First-principles data

DFT (PBEsol) run on NbTiO4 in I-4m2, #119 finished: DOS near EF (about ±0.2 eV) = 0.585 states/eV per atom, spin polarisation near the Fermi level = 55.39 %, highest spin magnetic moment among all atomic sites = 0.391 μB
DFT (PBEsol) run on HfTiC2 in P4/mmm finished: DOS near EF (about ±0.2 eV) = 0.150 states/eV per atom, Hill shear modulus = 186.5 GPa, aggregate Young's modulus Y (VRH) = 449.7 GPa, elastic modulus C11 = 497.9 GPa, elastic modulus C12 = 156.9 GPa, elastic modulus C13 = 107.6 GPa
r2SCAN meta-GGA run on ordered Hf0.5Zr0.25Ti0.25Si in Pm, #6, (001)-plane biaxial strain: +3% finished: DOS near EF (about ±0.2 eV) = 0.261 states/eV per atom, strain energy = 25.35 meV per atom, mean in-plane stress (negative in compression) = 7.902 GPa
DFT (PBE) run on PbAu2BaO4 in C2/m, #12, biaxially strained by +1.5% in the (001) plane, cell otherwise fixed finished: DOS near EF (about ±0.2 eV) = 0.265 states/eV per atom, strain energy = 4.450 meV per atom, mean in-plane stress (negative in compression) = 2.166 GPa